DFT results

formula  symmetry  method  remark  total magnetic moment per atom [μB/atom]  lab value
Ba12Lu5Bi9O42  C2/m  LDA  -  0.00  -
HfTi2N4  Pnma  r²SCAN  -  0.00  -
Ge1 Sc2 Y1  Cmcm  r²SCAN  -  0.00  -
Ge2 V1  P6_222  r²SCAN  -  0.14  -
B2 Cu1 Ta2  Pmmn  r²SCAN  -  0.00  -
Al2SiO5  Pbam  r²SCAN  -  0.00  -
ZrTe  I41md  r²SCAN  -  0.00  -
Ruddlesden–Popper Sr3Fe2O5F2  -  HSE06  -  0.00  -
rhombohedral LaCoO3  -  r²SCAN+U  -  0.00  LaCoO3 (perovskite, pseudocubic): saturation moment per atom 0.7 μB (10 K, per Co, at 25 kOe in plane; epitaxial film, tensile-strained on SrTiO3/Si(100), SQUID magnetometry)
C13 Cr1 Ti15  R3m  PBEsol  -  0.02  -
Ba2 In1 Sc1 Se5  Cmc2_1  r²SCAN  -  0.00  -
Ce2 Co3 N2 P2  I4/mmm  r²SCAN+rVV10  -  0.11  -
B4 Fe8 Ho3 Mn3  P6/mmm  r²SCAN  4f moments left out  1.36  -
F3 Mn1  P6/m  r²SCAN+U+rVV10  -  1.00  -
tetragonal β-Bi2O3  -  r²SCAN  -  0.00  -
KBa4Bi3O  I4/mcm  r²SCAN+rVV10  -  0.00  -